According to ωB97M-V/SMD//B3LYP-D4, the third intermediate in the aqueous cleavage of the Si-O bond of Si(OH)2F-OSiH3 (a cluster model of SiO2) by water (helped by NH4⁺) (3 further explicit waters, etchant at 1 mol/L, associative path; at this point: adduct) has a Si-O Wiberg bond order (bond to the leaving group) of 0.40, a q_IAO(central Si) of 1.93 e and a q_IAO(leaving O) of -0.87 e.